{"formula": "chalcopyrite AlGaAs2", "case": "electron transport", "xc": "HSE06 + SOC", "Seebeck coefficient at 300 K (doping 1e+18 per cm³) [μV/K]": -491, "Seebeck coefficient at 300 K (doping 1e+19 per cm³) [μV/K]": -296, "Seebeck coefficient at 300 K (doping 1e+20 per cm³) [μV/K]": -125, "Seebeck coefficient at 300 K (doping 1e+21 per cm³) [μV/K]": -47}
{"formula": "Ba3SeO6", "sg": "R-3", "xc": "r2SCAN", "rms displacement along one axis at 0 K (Ba) [Å]": 0.039, "rms displacement along one axis at 0 K (Se) [Å]": 0.033, "rms displacement along one axis at 0 K (O) [Å]": 0.067}
{"formula": "Nb16Ba3O23", "sg": "Cmmm", "xc": "r2SCAN", "vibrational free energy (50 K) [meV/atom]": 60, "vibrational free energy (100 K) [meV/atom]": 59, "vibrational free energy (200 K) [meV/atom]": 50, "vibrational free energy (298 K) [meV/atom]": 32, "vibrational free energy (600 K) [meV/atom]": -57, "vibrational free energy (1000 K) [meV/atom]": -233}
{"formula": "Ba2Ag2SbP", "sg": "P-6m2", "case": "at 300 K", "xc": "r²SCAN+rVV10", "remark": "These force constants put the top of the spectrum at 240 cm⁻¹, where frozen waves give 228, so the fit is doubtful", "lattice thermal conductivity (a) [W/(m K)]": 2.0, "lattice thermal conductivity (b) [W/(m K)]": 2.0, "lattice thermal conductivity (c) [W/(m K)]": 1.7}